DFT results

amorphous InGaZnO4 of low density (4.75 g/cm³), O atom (bonded to 2 In and 1 Zn; to 2 In, 1 Ga and 1 Zn without the defect; 2.52 Å from the defect) at an O vacancy (charge +2; the missing O was bonded to 2 In and 2 Zn; nearest metals Zn at 1.9 Å, Zn at 2.3 Å, In at 2.3 Å, In at 3.0 Å and Zn at 3.3 Å)
functional: HSE06 on r2SCAN geometries
remark: such values missed their lab check; a learned potential made the glass; the structure isn't a minimum in HSE06; includes a lasting rearrangement of the glass
¹⁷O C_Q: 6.52 MHz